Simulation summary

* ordered Zr0.75Ti0.25NiGe (space group P-43m): HSE Hill-averaged shear modulus GH 91.08 GPa, Young's modulus (Voigt–Reuss–Hill average) 228.3 GPa, TiNiGe–ZrNiGe mixing energy (F-43m endmembers as reference) 14.93 meV/atom, νH 0.253, longitudinal wave speed cL in a polycrystal 6.164 km/s, polycrystalline transverse sound velocity 3.544 km/s
* IrCoPbO6 (space group P-31m): r²SCAN lattice parameter a 5.033 Å, unit cell dimension c 9.425 Å, crystal density 8.904 g cm⁻³, mean NN distance 1.950 Å, mean Pb–neighbor distance (6 nearest neighbors) 2.274 Å
* RhCo3 (space group P63/mmc): PBEsol+DMFT maximum PM-phase persistent d-shell moment 0.723 μB, highest instantaneous on-site magnetic moment of the d electrons 1.630 μB, mass enhancement factor 1.995
* ordered In0.5Ga0.5Sn (space group P4/mmm), Zn dopant on a Ga site (Zn_Ga), on 1 of 8 sublattice sites: r²SCAN (remark: doubtful: the cells may differ in a second way, such as a distortion that only some of them made, so their differences needn't come from the stated change) mean dopant–neighbour distance over the 12 closest atoms 3.183 Å, per-atom volume change ΔV/V0 -0.364 %